Simulation summary

Crystal & Space group & System & Method & Remark & Result \\
\hline
KErW2O8 & C2/c & - & r²SCAN & - & highest lattice vibrational frequency 950 cm-1; highest zone-center longitudinal optical phonon frequency 946 cm-1; phonon band center 368 cm-1; Debye temperature from the first moment of the phonon density of states 707 K; largest phonon band gap 68 cm-1; ZPE 68.5 meV atom⁻¹ \\
Sr4BiPO & I4mm & - & r²SCAN+rVV10 and r²SCAN & - & position of the strongest Raman peak 97 cm-1; strongest Raman peak area as % of total spectral area 35; scattering efficiency per unit path length and solid angle of the strongest Raman peak 280 ×10⁻⁹ per cm per sr; total Raman scattering efficiency S 790 ×10⁻⁹ per cm per sr; average electronic dielectric constant 7.16 \\
Ba₂YbRuO₆ & Fm3̄m & - & r²SCAN & - & Ru–O nearest-neighbor distance 1.96 Å; Yb–O nearest-neighbor distance 2.19 Å; Ba–O nearest-neighbor distance 2.93 Å \\
1T-HfTe₂ & - & at 600 K & r²SCAN+rVV10 & - & ω at 50% κ_ph accumulation 37 cm-1; ω at 90% κ_ph accumulation 101 cm-1 \\
AgCd2GaTe4 & I-42m & - & r²SCAN & - & NLO coefficient d_powder 86.2 pm/V; maximum SHG coefficient d for parallel pump and harmonic polarizations 118 pm/V; Miller's delta 0.204 pm/V \\
Hf₂InC MAX phase & P6₃/mmc & n-type carriers & r²SCAN + SOC & The undoped crystal's own electrons and holes change the coefficient by 10 μV/K or more up to 10²¹ per cm³ at 300 K, up to 10²¹ at 600 K and up to 10²¹ at 900 K, and the second set's often at heavier doping and lower temperature too. Those values, of which some even have their sign reversed, hang on the overlap, and on giving electrons and holes the same relaxation time. r2SCAN can close a real gap & absolute Seebeck coefficient S(T = 900 K) at doping level N = 1e+18 cm⁻³ 7 μV K⁻¹; absolute Seebeck coefficient S(T = 900 K) at doping level N = 1e+19 cm⁻³ 7 μV K⁻¹; absolute Seebeck coefficient S(T = 900 K) at doping level N = 1e+20 cm⁻³ 7 μV K⁻¹; absolute Seebeck coefficient S(T = 900 K) at doping level N = 1e+21 cm⁻³ 7 μV K⁻¹ \\
SbSeI & Pnma & at 300 K & r²SCAN+rVV10 & - & median heat-carrier MFP 13 nm; median v_g (heat carriers) 1.4 km s⁻¹; median lifetime of heat-carrying phonons 9.1 ps \\
Cu2CdSiTe2S2 & Fmm2 & at 300 K & r²SCAN & - & lattice thermal conductivity 2.4 W m-1 K-1; isotope-pure lattice thermal conductivity (LTC) 2.4 W m-1 K-1; κ_L at 100 nm grain size 1.4 W m-1 K-1; lattice contribution to the thermal diffusivity 1.5 mm²/s; volumetric heat capacity at constant volume 1.65 MJ/(m³ K); heat-capacity-weighted anharmonic linewidth-to-frequency ratio in percent 3.5 \\
YRhTeO₆ & P3̄1c & valence-band holes & r²SCAN + SOC & The holes are so heavy that they may hop rather than move in bands, which the calculation assumes & absolute Seebeck coefficient S(T = 600 K) at doping level N = 1e+18 cm⁻³ 866 μV K⁻¹; absolute Seebeck coefficient S(T = 600 K) at doping level N = 1e+19 cm⁻³ 668 μV K⁻¹; absolute Seebeck coefficient S(T = 600 K) at doping level N = 1e+20 cm⁻³ 469 μV K⁻¹; absolute Seebeck coefficient S(T = 600 K) at doping level N = 1e+21 cm⁻³ 269 μV K⁻¹ \\
BaAgSeF & P4/nmm & - & r²SCAN & - & a-axis thermal pressure coefficient at 300 K 3.7 MPa/K; thermal pressure coefficient along the b axis at 300 K 3.7 MPa/K; compressive thermal stress along c per unit temperature rise in a fixed cell at 300 K 2.8 MPa/K \\
ordered CuIn₀.₅Ga₀.₅S₂ & I4̄ & - & r²SCAN & - & hole polaron binding energy (Fröhlich model) 24 meV; binding energy E_b of the Frohlich electron polaron 9 meV \\
RuBe₂ & P6₃/mmc & - & r²SCAN & - & r.m.s. amplitude of thermal vibration of Ru along the c-axis at T = 298 K 0.056 Å; root-mean-square displacement of ruthenium perpendicular to the c axis at 298 K 0.057 Å; r.m.s. amplitude of thermal vibration of Be along the c-axis at T = 298 K 0.074 Å; root-mean-square displacement of beryllium perpendicular to the c axis at 298 K 0.074 Å \\
Zr₅Pb₃Se & P6₃/mcm & - & r²SCAN & - & dω_max/dP 3.8 cm-1/GPa; γ_i of the highest-frequency mode 1.54; smallest Gruneisen parameter of phonon modes at 50 cm-1 and above 1.3; K_0 109 GPa \\
Ag₂SiTe₃ & Cmc2₁ & - & r²SCAN and r²SCAN+rVV10 & - & static k value 11.9 \\
ordered Sr₀.₅Ca₀.₅SnO₃ & Pmn2₁ & - & r²SCAN & - & average LO phonon energy 62 meV \\
Ag₃Bi₃SnSe₈ & R3̄m & n-type carriers & r²SCAN + SOC & The undoped crystal's own electrons and holes change the coefficient by 10 μV/K or more up to 10¹⁹ per cm³ at 300 K, up to 10²⁰ at 600 K and up to 10²⁰ at 900 K, and the second set's often at heavier doping and lower temperature too. Those values, of which some even have their sign reversed, hang on the gap, and on giving electrons and holes the same relaxation time. r2SCAN usually makes a gap too narrow. HSE06 gives these bands a gap of 0.45 eV & max. power factor/τ (T = 300 K) 6.8 ×10¹⁰ W/(m K² s); max. power factor/τ (T = 600 K) 17 ×10¹⁰ W/(m K² s); max. power factor/τ (T = 900 K) 24 ×10¹⁰ W/(m K² s) \\